DFT results

* RuCl₂(CO)₃* on B-precovered Ru(0001), 23.9 B nm⁻², A = 1.59 nm²: optB88-vdW//rev-vdW-DF2 (remark: the same calculation in rev-vdW-DF2 missed its lab check on clean surfaces; an adsorbed state may be short-lived; the search may have missed a lower arrangement of the layer) adsorption energy E_ads (negative = bound) -2.81 eV
* CuAu-I GaAlAs₂, Zr(Al) center, ordered alloy: DD-RSH-CAM (remark: less sure for a partly filled d or f shell; a charge may not be stable; this method missed its lab check) acceptor level (0/-) below Ec 0.04 eV
* amorphous In-Zn mixed oxide with a molar In-to-Zn ratio of 5:1, O atom (neighbours Zn at 1.99 Å (which has 4 O), In at 2.11 Å (6 O), In at 2.12 Å (5 O); 3.23 Å from the defect) at an O vacancy (charge 0; the missing O was bonded to 3 In and 1 Zn; nearest metals In at 2.0 Å, In at 2.2 Å, In at 2.5 Å, Zn at 3.3 Å and In at 3.5 Å), 1 eV broadening, energies calibrated against the measured ZnO peak: r2SCAN with half a core hole (remark: not checked against measurements; a learned potential made the glass; it may ionize in a larger cell) O K-edge absorption cross section at the 1st of 4 peaks 1.22 Mb, cross section at the 2nd of 4 maxima in the O K-edge NEXAFS 0.76 Mb, O K-edge absorption cross section at the 3rd of 4 peaks 0.70 Mb, oxygen K-edge X-ray absorption cross section at peak 4 of 4 0.52 Mb
* porous organosilicate glass (SiCOH) with two methyl groups to three Si (modelled as Si27C18O45H54), reaction Si-CH3 + CH3OH → Si-OCH3 + CH4 of one molecule with one Si-CH3 bond, at one 1.85 Å bond picked for a low product, with the attacked Si bonded to 3 O and 1 C, and the leaving C to 3 H and 1 Si at angles of 111°, 111° and 112° to the bond: r2SCAN+rVV10 (remark: the glass is a bond-switching model) ΔE_ZPE (free gas + empty glass → pre-reactive complex) 0.04 eV, ZPE correction to the barrier measured from the separated reactants (free gas and empty glass) -0.06 eV, change in zero-point energy on reaction, from the free gas and the empty glass to the reacted glass and the free by-product -0.02 eV
* non-crystalline In₂O₃, O atom (bonded to 4 In at 2.07 to 2.17 Å), pristine, quenched model 5: DFT-r2SCAN (remark: such values missed their lab check; a learned potential made the glass) ¹⁷O NMR quadrupolar coupling parameter C_Q 2.22 MHz, EFG asymmetry parameter η 0.09
* adsorbate-free Ge(100) with buckled Ge-Ge dimers in a p(2×2) arrangement, Si atom (bonded to O and 3 C) of intact adsorbed SiMe3(OMe), θ = 0.78 nm⁻²: r2SCAN ΔSCF on r2SCAN+rVV10 geometries (remark: not checked against measurements) core-level Si 2p3/2 binding-energy shift (relative to Si bonded to O and 3 C in gaseous SiMe3(OMe)) 0.22 eV, initial-state part of the Si 2p3/2 shift (relative to Si bonded to O and 3 C in gaseous SiMe3(OMe)) 1.66 eV, final-state (screening) part of the Si 2p3/2 shift (relative to Si bonded to O and 3 C in gaseous SiMe3(OMe)) -1.44 eV
* amorphous Ga-Zn oxide (Ga:Zn = 2:1), Ga atom (bonded to 5 O; to 4 O without the defect; 2.54 Å from the defect) at interstitial H (charge -1; as a hydroxyl; nearest metals Ga at 2.5 Å, Ga at 2.5 Å, Ga at 2.6 Å, Ga at 3.0 Å and Ga at 3.1 Å): DFT-r2SCAN (remark: such values missed their lab check; a learned potential made the glass; metals trap two of the electrons; includes a lasting rearrangement of the glass) nuclear quadrupole coupling constant C_Q of ⁷¹Ga -7.5 MHz, EFG asymmetry parameter η 0.68
* cubic CaF₂ in Fm-3m, Hᵢ–Na(Ca) pair, charge 0, C2v symmetry, local vibrational mode: the 3rd highest of 4, a bend or wag of H across its bonds to F and F: PBEsol at r2SCAN's lattice harmonic vibrational wavenumber 1050 cm-1
* 4H-SiC in P63mc, F on C's site next to Mg on Si's site, 4H polytype, charge 0, spin 1/2, on the hexagonal site of C and the quasi-cubic site of Si, about C1 symmetry, nucleus: Mg with 1 F at 2.06 Å and 3 C at 2.06 to 2.07 Å, part of the defect, 3.26 Å from the atom with the most spin: DFT-HSE06 (remark: this charge is never the stable one; the isotropic part lacks core polarization) ²⁵Mg HFC principal component Aii (smallest in magnitude) -0.42 MHz, ²⁵Mg HFC principal component Aii (middle in magnitude) -0.60 MHz, largest-magnitude principal value of the ²⁵Mg hyperfine tensor -2.28 MHz
* aqueous oxidation of the Si-Sb bond of SiH2(OH)-SbH2 (a cluster model of antimony-doped silicon) by H2O2 with F⁻, 3 extra explicit H2O, preassociated etchant at 1 mol/L, multistep oxidation: r2SCAN-D4/SMD//B3LYP-D4 (remark: this method missed its lab check) G_rel of the Si–O bond-forming, H-transfer transition state TS1 (25 °C, zero at separated reactants) 46.7 kJ/mol, relative free energy ΔG of the adduct IM1 at 25 °C (separated reactants taken as zero) 36.4 kJ/mol, relative free energy of the bond-cleaved second intermediate bearing a new group on its center (25 °C, sum of isolated reactants set to zero) 24.2 kJ/mol, Gibbs energy of the third transition state relative to the separated reactants (Sb-O forms, O-O breaks and 3 H transfers, 25 °C) 34.7 kJ/mol, relative free energy of the product complex (PC) at 25 °C, with the sum of the isolated reactants set to zero -403.0 kJ/mol
* Ru at the Σ13 (320)[001] symmetric tilt grain boundary in fcc Cu, Cu substitutional site, 1.3 Å off the boundary plane, 1 solute/0.69 nm²: DFT-r2SCAN (remark: this method missed its lab check) segregation energy relative to a substitutional site in bulk Cu (negative = favorable segregation) 0.00 eV
* cubic Al₈SbAs₇ in F-43m, Auᵢ center, ordered alloy: DD-RSH-CAM (remark: a lower state may be missing; a further charge may be stable; this method missed its lab check) upper limit of the stable charge-state range 1 e, lower limit of the stable charge states -1 e
* a rearranged form of amorphous SiO2 with OH, after adsorbing 0.7 HCl per nm², 1.45 nm² cell: r2SCAN+rVV10 (remark: a rebuilt layer, which a real surface needn't reach; one patch of a glass that a learned potential made) mean Bader charge per added chlorine atom bonded to 1 Si -0.80 e, mean length of the Cl-Si bonds formed by added Cl with Si coordination number 1 2.044 Å
* La on Hf's site near the interface of monoclinic HfO2(001) on amorphous SiO2, site bonded to 7 O atoms, 0.9 Å on the monoclinic HfO₂ side of interface 2: HISS (remark: one site in one model; involves a charge at which the stack's own anions bond to each other; the same calculation in HSE06 missed its lab check) defect level (+1/-1) measured from the valence band edge of monoclinic HfO₂ 2.03 eV
* Pca2₁ ZrO₂ with 6.25% Lu on cation sites, compensated by vacancies on 1.56% of O sites, (111) film, +2% biaxial strain, Zr₃₀Lu₂O₆₃ SQS cell, homogeneous polarization switching via Pbcm with O crossing the cation planes: DFT-PBEsol (remark: the same calculation in r2SCAN+rVV10 missed its lab check; real films switch at far lower fields) intrinsic coercive field from the maximum slope of the switching path, forward 17.4 MV/cm, theoretical intrinsic coercivity from the steepest slope of the polarization-reversal path, backward 16.4 MV/cm
* Ni_i in amorphous HfSiO₄, +1 charge state, Fermi level at the middle of the gap, averaged over supercells using the most stable site in each: PBEsol on r2SCAN geometries (remark: not checked against measurements; a learned potential made the glass) solution energy referenced to bulk Ni 1.57 eV, solution energy relative to an isolated Ni atom -3.89 eV